| Compound | Space group | Method | Optical absorption edge at 1 μm⁻¹ (direct transitions only) [eV] | Calculated onset energy in excess of the band gap E_g [eV] | Optical absorption edge at 10 μm⁻¹ (direct transitions only) [eV] | 589 nm absorption coefficient due to k-conserving transitions [per μm] | Limiting efficiency of a 0.5-micrometre-thick solar cell based on the direct absorption spectrum [%] |
|---|---|---|---|---|---|---|---|
| triclinic YNpO₄(OH)₂ | P-1, no. 2 | r2SCAN shifted to the HSE06 gap | 3.34 | 0.20 | 4.38 | 0.00 | 1.7 |
| tetragonal Cs₂PbF₄ | I4/mmm, no. 139 | r2SCAN shifted to the HSE06 gap with spin–orbit coupling | 3.74 | 0.00 | 5.00 | 0.00 | 0.4 |
| monoclinic C₆H₄N₄O₃Zn | P2₁/c, no. 14 | r2SCAN+rVV10 shifted to the HSE06 gap | 4.30 | 0.08 | 4.31 | 0.00 | 0.0 |
| triclinic C₁₅H₁₁NO₃ | P-1, no. 2 | r2SCAN+rVV10 shifted to the HSE06 gap | 3.68 | 0.08 | 3.69 | 0.00 | 0.6 |
| rhombohedral Tl₂HgNpCl₆ | R3, no. 146 | r2SCAN+rVV10 shifted to the HSE06 gap | 2.79 | 0.09 | 4.28 | 0.00 | 4.6 |
| triclinic V₄O₇F₅ | P1, no. 1 | r2SCAN+U shifted to the HSE06 gap | 2.90 | 0.07 | 3.23 | 0.00 | 5.2 |
| trigonal Tl₃Cd₂NiF₉ | P-3m1, no. 164 | r2SCAN+U shifted to the HSE06 gap | 5.14 | 0.26 | 5.28 | 0.00 | 0.0 |
| KLiMg2Br6 | C2/c | r2SCAN+rVV10 shifted to the HSE06 gap | 5.38 | 0.10 | 6.39 | 0.00 | 0.0 |
| monoclinic lanthanum orthotantalate (LaTaO₄) | C2/c, no. 15 | r2SCAN shifted to the HSE06 gap | 5.94 | 0.25 | 6.15 | 0.00 | 0.0 |
| triclinic C₁₀H₂₄Br₃HgN | P-1, no. 2 | r2SCAN+rVV10 shifted to the HSE06 gap | 3.98 | 0.00 | 4.21 | 0.00 | 0.0 |
| orthorhombic MnAlF₅ | Cmcm, no. 63 | r2SCAN+U shifted to the HSE06 gap | 6.77 | 0.68 | 8.25 | 0.00 | 0.0 |
| monoclinic Rb₂NiIO₆ | C2/m, no. 12 | r2SCAN shifted to the HSE06 gap | 3.43 | 0.71 | 3.71 | 0.00 | 2.2 |
| Li3Sr2TaN4 | Pnnm | r2SCAN shifted to the HSE06 gap | 3.22 | 0.06 | 3.87 | 0.00 | 2.6 |
| triclinic Li₆Mn₂O₇ | P-1, no. 2 | r2SCAN+U shifted to the HSE06 gap | 3.79 | 0.12 | 4.03 | 0.00 | 0.3 |
| monoclinic Rb₂NaAmCl₆ | C2/m, no. 12 | r2SCAN+rVV10 shifted to the HSE06 gap | 3.18 | 0.08 | 6.91 | 0.00 | 0.8 |
| hexagonal RbPbIO₆ | P6₃22, no. 182 | r2SCAN shifted to the HSE06 gap | 3.87 | 0.82 | 4.21 | 0.00 | 0.8 |